Simulation summary

Q: What does HSE06 + spin-orbit coupling give for n-type carriers in Sr2Zn3O5 (space group Immm, orthorhombic)?
A: The Seebeck coefficient at 300 K (doping 1e+18 per cm³) is -356 μV/K, the Seebeck coefficient at 300 K (doping 1e+19 per cm³) is -170 μV/K and the Seebeck coefficient at 300 K (doping 1e+20 per cm³) is -49 μV/K.

Q: What does r²SCAN give for Zn2SnS4 (space group I-42m, tetragonal)?
A: The rms displacement along one axis at 298 K (Zn) is 0.110 Å, the rms displacement along one axis at 298 K (Sn) is 0.097 Å and the rms displacement along one axis at 298 K (S) is 0.102 Å.

Q: What does HSE06 + spin-orbit coupling give for hole carriers in AlTaO4 (space group C2/m, monoclinic)?
A: The Seebeck coefficient at 900 K (doping 1e+18 per cm³) is 844 μV/K, the Seebeck coefficient at 900 K (doping 1e+19 per cm³) is 645 μV/K, the Seebeck coefficient at 900 K (doping 1e+20 per cm³) is 447 μV/K and the Seebeck coefficient at 900 K (doping 1e+21 per cm³) is 253 μV/K.

Task: estimate the HSE06 + spin-orbit coupling result for hole carriers in BaMg2Ti2O7 (space group Imm2, orthorhombic).
Answer: Seebeck coefficient at 900 K (doping 1e+18 per cm³) 758 μV/K, Seebeck coefficient at 900 K (doping 1e+19 per cm³) 560 μV/K, Seebeck coefficient at 900 K (doping 1e+20 per cm³) 362 μV/K and Seebeck coefficient at 900 K (doping 1e+21 per cm³) 166 μV/K

Task: estimate the r²SCAN result for CaRhSn2 (space group Cmcm).
Answer: resistivity rise at 300 K 0.35 % per K, resistivity at 77 K 3.6 μΩ cm, resistivity of 8nm wire along best of three axes at 300 K 30 μΩ cm, current weighted mean free path at 300 K 10 nm, Drude lifetime at 300 K 14 fs and electronic thermal conductivity by Wiedemann Franz at 300 K 38 W/(m K)

Q: What does HSE06 + spin-orbit coupling give for n-type carriers in Ba3YIrO6 (space group R-3c, rhombohedral)?
A: The highest power factor over relaxation time (with a coefficient of at least 100 microvolt per K, 300 K) is 15 ×10¹⁰ W/(m K² s).

Q: What does r2SCAN + spin-orbit coupling give for hole carriers in HgGeSe (space group Pmn21, orthorhombic) (remark: The undoped crystal's own electrons and holes change the coefficient by 10 μV/K or more up to 10¹⁹ per cm³ at 600 K and up to 10²⁰ at 900 K, and the second set's often at heavier doping and lower temperature too. Those values, of which some even have their sign reversed, hang on the gap, and on giving electrons and holes the same relaxation time. r2SCAN usually makes a gap too narrow. HSE06 gives these bands a gap of 0.45 eV)?
A: The Seebeck coefficient at 600 K (doping 1e+18 per cm³) is -3 μV/K, the Seebeck coefficient at 600 K (doping 1e+19 per cm³) is 377 μV/K, the Seebeck coefficient at 600 K (doping 1e+20 per cm³) is 238 μV/K and the Seebeck coefficient at 600 K (doping 1e+21 per cm³) is 90 μV/K.

Task: estimate the r2SCAN+U and HSE06 result for Ca2MnTaO6 (space group P21/m, monoclinic).
Answer: electronic permittivity 4.52, ionic permittivity 21.3, refractive index 2.13, birefringence 0.159, reflectance below the gap 0.130 and electronic polarisability 15.2 Å³ per formula unit